Crystal	Space group	Functional	Result
Fe1 Se1 Te1	P212121	r²SCAN	modulus of rigidity 35 GPa; Young's modulus E 86 GPa
Co5 Ni18 O24	P-3m1	r2SCAN+U	bulk modulus B_0 203 GPa
Cd24 Mg5 Se30 Si1	C2	HSEsol	formation energy from the elements -0.80 eV atom⁻¹
NaLiTa4Te3	Cmcm	r²SCAN	bulk modulus B_0 40 GPa